DFT results

Task: estimate the hybrid DFT (HSE06) result for CsLaBeSe3 (Cmcm, no. 63).
Answer: calculated minimum direct band gap 3.19 eV and calculated fundamental gap including spin–orbit effects 2.98 eV

Task: estimate the r²SCAN+rVV10 result for K7O2Cl3 (I4/mmm).
Answer: calculated minimum direct band gap 1.27 eV